Simulation summary

## tetragonal GeSe$_2$ [I-42d], (110) in-plane biaxial strain of -1.5%, no out-of-plane cell relaxation
DFT-LDA results
remark: doubtful: it relaxed to a cell whose proportions differ from the given one's by over 8%
strain energy E$_s$: 2.649 meV/atom
mean in-plane stress (negative in compression): -1.167 GPa

## rhombohedral Zn$_2$SSe [R3m]
Stillinger-Weber (force field) results
mean atomic volume: 21 Å³/atom

## tetragonal BaZnIn$_6$ [P4/mmm]
HISS+SOC results
mean atomic volume: 27 Å³/atom

## monoclinic Ru$_4$Ag$_2$CuNi$_5$ [Cm], 44% unlike-species pairs, Cm ordering
DFT (PBEsol) results
electronic density of states near the Fermi level (within about 0.4 eV): 1.449 states/eV per atom
electron spin polarization in an energy window around E$_F$: -3.48 %
highest spin moment of any atom: 0.510 μB

## hexagonal FeNi$_7$ [P-6m2]
HISS results
computed VBM–CBM gap: 0.0 eV

## orthorhombic NiIr$_2$Cu$_5$ [Pmmm]
DFT (PBEsol) results
heat of formation: 0.1 eV/atom

## β-Li$_3$N, +4.5% [11-20]/[1-100] shear strain
DFT-LDA results
orientationally averaged effective hole mass (harmonic average): 1.079 m0
strain energy E$_s$: 2.437 meV/atom
shear stress τ: 2.102 GPa

## tetragonal NaAlSe$_2$ [I-42d], +0.8% strain applied along the [110] axis
DFT (PBEsol) results
computed VBM–CBM gap: 2.5 eV

## Cu3AgZn2Si2Te8 [C2], +1% biaxial strain in the (010) plane, other dimensions held
HSE06 hybrid DFT results
computed VBM–CBM gap: 1.0 eV

## tetragonal PbAgAsS$_4$ [I-4]
DFT (PBEsol) results
remark: doubtful: two programs disagree under PBEsol
mean atomic volume: 28 Å³/atom

## rhombohedral In$_2$S$_3$ [R-3c], +3.6% [11-20]/[1-100] shear strain
DFT-LDA results
computed VBM–CBM gap: 0.2 eV
expt.: unstrained In2S3 (β, I41/amd): band gap 2.0 eV

## tetragonal Ba$_2$TiNbO$_6$ [P4/mmm], +1.12% [100]/[001] shear strain
MACE-MPA-0 (machine-learned potential) results
strain energy E$_s$: 0.459 meV/atom
shear stress τ: 0.953 GPa

## C14 TiCr$_2$ [P6$_3$/mmc], under biaxial strain of -0.75% in the (10-10) plane
DFT (PBEsol) results
computed VBM–CBM gap: 0.0 eV

## monoclinic Si$_2$H$_2$Cl$_4$ [P2$_1$/c], under an applied pressure of 2 GPa
LDA (VWN) results
computed smallest valence-to-conduction band gap at the same k-point: 4.223 eV

## triclinic Mg$_3$ZnPb$_2$S$_4$Se$_2$ [P1]
r2SCAN meta-GGA results
computed VBM–CBM gap: 2.2 eV

## cubic CaLi [Pm-3m]
LAK results
heat of formation: 0.0 eV/atom